Simulation summary

Calculations on AlSiSe3 [P-31m] with r²SCAN+rVV10 (remark: no self-trapped carrier was found) yield a self-trapped hole (STH) binding energy of 0.00 eV.